amorphous InGaZnO4 of low density (5.24 g/cm³), O atom (bonded to 4 In; to 3 In without the defect; 3.48 Å from the defect) at an O vacancy (charge 0; the missing O was bonded to 2 In and 1 Ga; nearest metals In at 1.7 Å, In at 1.8 Å, Ga at 2.2 Å, Ga at 2.9 Å and In at 3.4 Å) / r²SCAN (remark: such values missed their lab check; a learned potential made the glass) / C_Q(¹⁷O): 2.32 MHz / quadrupolar asymmetry parameter ηQ: 0.65
amorphous Ga₂O₃ (a-Ga₂O₃), O atom (neighbours Ga at 1.90 Å (which has 4 O), Ga at 2.00 Å (4 O), Ga at 2.12 Å (4 O), Ga at 2.14 Å (5 O); 2.28 Å from the defect) at an O vacancy (charge 0; the missing O was bonded to 3 Ga; nearest metals Ga at 1.5 Å, Ga at 1.7 Å, Ga at 2.0 Å, Ga at 2.8 Å and Ga at 3.1 Å) / HSE06 on r²SCAN geometries (remark: such values missed their lab check; a learned potential made the glass) / C_Q(¹⁷O): -3.89 MHz / quadrupolar asymmetry parameter ηQ: 0.22
a-InGaZnO (In:Ga:Zn = 3:1:1), O atom (bonded to 4 In; 3.51 Å from the defect) at interstitial H (charge -1; as a hydroxyl; nearest metals In at 2.5 Å, Zn at 2.7 Å, In at 2.7 Å, In at 2.8 Å and In at 3.1 Å) / LAK on r²SCAN geometries (remark: such values missed their lab check; a learned potential made the glass; it may ionize in a larger cell; metals trap two of the electrons, and in HSE06 such forms are almost never as stable as charge +1; includes a lasting rearrangement of the glass) / C_Q(¹⁷O): -2.68 MHz
amorphous In-Ga-Zn oxide (In:Ga:Zn = 2:2:1), O atom (bonded to 1 In, 1 Ga and 1 Zn; 3.89 Å from the defect) at interstitial H (charge +1; as a hydroxyl; nearest metals Ga at 2.4 Å, In at 2.5 Å, Ga at 2.5 Å, Zn at 2.6 Å and Ga at 2.9 Å) / LAK on r²SCAN geometries (remark: such values missed their lab check; a learned potential made the glass) / C_Q(¹⁷O): 3.49 MHz